First-principles data

[HISS] m-HfO₂, lanthanum atom occupying a hafnium lattice site (La(Hf)), net spin 3 μB at charge +2 and 2 μB at charge +1 (remark: the same atoms are lower as another defect; the host also self-traps holes; such values missed their lab check): Franck-Condon photoionization energy for hole release from charge +2 = 2.23 eV